Calculations on ordered BaY2Se2.5S0.5 [#12] with PBEsol yield a formation energy of -2.0 eV per atom.